Simulation summary

- SrZnNi(PO4)2 (P-1, no. 2), (0 0 1) surface, top layer Sr, then O, from the bulk band edges: HSE06 electron affinity 0.58 eV
- type-II clathrate Ge, (1 0 0) surface, top layer 2 Ge, then 4 Ge, from the bulk band edges: r2SCAN electron affinity 4.44 eV; vs lab value: Ge (cubic, Fd-3m): electron affinity = 4 eV
- C12H12Cl4Cu2N6 (C2/c), (110) surface, ending in H over H (out of CH2), N, H, CH (out of CH2), C and 2 C, from the bulk band edges: HSE06 electron affinity 3.25 eV
- SrS (Pm-3m), (111) surface, ending in half a plane of Sr over S, from the bulk band edges: HSE06 electron affinity 1.34 eV